DFT results

crystal; space group; system; functional; remark; result
MgSnBi2; I-42d; -; GGA-PBEsol; "metallic, and in good metals electrons carry most of the heat; the lattice part leaves out scattering by electrons, so may be too high"; "lowest optical phonon frequency at Γ (imaginary shown as negative) 16.46 cm-1; orientation-averaged phonon thermal conductivity at 300 K 0.770 W/mK; phonon thermal conductivity perpendicular to the c-axis at 300 K 0.793 W/mK; lattice thermal conductivity κ_L along c at 300 K 0.722 W/mK; directionally averaged lattice thermal conductivity at 300 K without isotope scattering 0.774 W/mK"
CrAsS4; C2/m; -; rev-vdW-DF2; -; total magnetic moment per atom 0.39 μB/atom
Sc2GeTe4; C2/m; -; r²SCAN; -; volume per atom 30.1 Å^3/atom
BaScSb; P4/nmm; -; DFT-LDA; doubtful: it includes the strain energy of another functional's geometry; heat of formation -0.83 eV atom⁻¹
Ti2WB6; R-3m; -; HSE; -; lowest optical phonon frequency at Γ (imaginary shown as negative) 210.8 cm-1
NbWO4; P2/m; -; rVV10; without LO-TO splitting; highest phonon wavenumber at q = 0 (without LO–TO splitting) 580 cm-1
ZrHfNbN3; P3m1; -; HSE03; -; volume per atom 11.3 Å^3/atom
SrCuGe3; I4mm; -; SOGGA; -; heat of formation -0.40 eV atom⁻¹
YCu4Zn2; I4/mmm; +2.25% biaxial strain in the (001) plane, other dimensions held; r²SCAN; -; "DOS within ~0.2 eV of E_F 0.454 states/eV per atom; avg. in-plane stress (+ = tension) 5.429 GPa"
Sc2Se3; Pnma; +4.5% biaxial strain in the (001) plane; HSE; -; "largest Se–ligand distance in the first coordination shell 3.088 Å; ε_zz (z normal to the (001) plane) -3.978 %"
Ba2HgP2; I4/mmm; -; GGA-PBEsol; -; computed band gap 0.00 eV
AgCuCdSnSeS3; P1; +3% biaxial strain in the (010) plane; GGA-PBEsol; -; volume per atom 23.4 Å^3/atom
ordered In0.5Al0.5Te; Pnma; -; DFT-LDA; -; heat of formation -0.30 eV atom⁻¹
ScTiNi4Al2; P4/mmm; -; HSE; -; volume per atom 13.0 Å^3/atom
Ca2AuO2Br; R-3m; -; GGA-PBEsol; without LO-TO splitting; highest phonon wavenumber at q = 0 (without LO–TO splitting) 602 cm-1
SrAgCu2; R-3m; -; GGA-PBEsol; -; "lowest optical phonon frequency at Γ (imaginary shown as negative) 63.68 cm-1; phonon-limited in-plane resistivity ρ_ab at 300 K 8.155 uOhm cm; ρ_c (phonon-limited, 300 K) 26.62 uOhm cm; electron-phonon coupling parameter 0.297; electronic mean free path at T = 300 K 12.68 nm"
ordered SnSe0.25S0.75; Cm; -; r²SCAN; -; "ω_max(Γ) of the simulation cell 289.8 cm-1; alloy formation enthalpy from the I4/m parent compounds SnS and SnSe 3.223 meV atom⁻¹"
Sc6InBi2S3; C2/m; -; vdW-DF3-opt2; -; volume per atom 21.1 Å^3/atom
VPtGa; P-62m; -; DFT-LDA; -; computed band gap 0.00 eV
VRhSn; F-43m; on the lattice of TaRhSn; N12-SX; -; computed band gap 1.37 eV
PNO; I212121; -; HSE; -; volume per atom 12.7 Å^3/atom
Be2Cd2HgTe5; R3m; -; GGA-PBEsol; -; heat of formation -0.23 eV atom⁻¹
ordered Hg0.5Zn0.5Se0.75Te0.25; C2; -; GGA-PBEsol; -; mean distance between the mercury site and the 4 closest atoms 2.694 Å
SrAg2Y; Fm-3m; -; r²SCAN; doubtful: two programs disagree under PBEsol; electron-phonon coupling parameter 0.487
Ba2SrTi3O9; P3m1; -; r²SCAN; -; computed smallest valence-to-conduction band gap at the same k-point 2.844 eV
MgYAuCu; F-43m; -; GGA-PBEsol; -; incompressibility 87 GPa
RbTlO2; R3m; -; r²SCAN; -; CBM effective mass 0.31 m_0
ordered Si0.5Ge0.125Sn0.375; Cm; -; PET-OMat-S (machine-learned potential); without LO-TO splitting; highest phonon wavenumber at q = 0 (without LO–TO splitting) 400 cm-1
ScGeSbTe4; R3m; +1.5% biaxial strain in the (0001) plane; rVV10; -; volume per atom 31.9 Å^3/atom
SrPbS2; R-3m; -; PET-OMat-S (machine-learned potential); -; heat of formation -1.34 eV atom⁻¹
InGeSb; Cm; -; GGA-PBEsol; -; lowest optical phonon frequency at Γ (imaginary shown as negative) 54.06 cm-1
LaNiSiN; P4/nmm; -; GGA-PBEsol; -; volume per atom 14.9 Å^3/atom